DFT results

Within transition-state theory on optB88-vdW//r2SCAN+rVV10 (no better than guessing on published processes), the initial uptake of (ethylcyclopentadienyl)(pyrrolyl)ruthenium with no inhibitor on bare ruthenium(0001) versus amorphous SiO2, OH coverage 4.1 nm⁻² (under 10 Pa of precursor) (remark: r2SCAN+rVV10 missed its lab check on sticking probabilities; first steps on ideal surfaces, not a film's selectivity; one patch of a glass that a learned potential made; the slab has a lower form; this approach missed its lab check on selectivity; uptake on Ru(0001) may be too high; uptake on SiO2 is rough) is found to have a base-10 logarithm of the uptake rate on Ru(0001) relative to SiO2 at 150 °C of 0.0 and a base-10 logarithm of the uptake rate on Ru(0001) relative to SiO2 at 350 °C of 2.1.